LiGaMn2O6 [No. 146] by LAK → largest spin moment on one atom 2.896 μB